Formula & Symmetry & System & Method & Density of states within about 0.4 eV of the Fermi energy [states/eV per atom] \\
\hline
Cu5 P2 & Ibam, no. 72 & - & HSE06 & 0.221 \\
C5 Nb4 W2 & C2, no. 5 & vanadium substitutional on tungsten, 16.7% V & r2SCAN & 0.387 \\